Computed values

Within r2SCAN, tetragonal Ga2SiTe in I-42d (uniaxial [001] strain of -2%) is found to have a strain energy of 2.219 meV atom⁻¹ and a uniaxial stress σ (positive in tension) of -1.354 GPa.
Within rSCAN, trigonal SrCu2S2 in P-3m1 (remark: doubtful: it includes the strain energy of another functional's geometry) is found to have an E_f of -1.08 eV per atom.